Fe3Ni3Se8 in C2/m / r²SCAN / N(E) within ~0.4 eV of E_F 0.586 states/eV per atom / spin polarization near E_F -26.23 % / highest spin moment of any atom 2.205 μ_B
ordered Sn0.5Si0.5 in P21 / GGA-PBEsol / N(E) within ~0.4 eV of E_F 0.185 states/eV per atom / isotropic shear modulus μ (Hill approximation) 27.09 GPa / Young's modulus E in the Hill approximation 65.49 GPa / polycrystalline Poisson's ratio ν (Hill average) 0.209 / empirically estimated Vickers hardness 4.091 GPa / polycrystalline longitudinal sound velocity 3.721 km s⁻¹
pyrite-type PdAs2 / GGA-PBEsol / N(E) within ~0.4 eV of E_F 0.228 states/eV per atom
HfTiMo2Si8 in Pm / GGA-PBEsol / N(E) within ~0.4 eV of E_F 0.414 states/eV per atom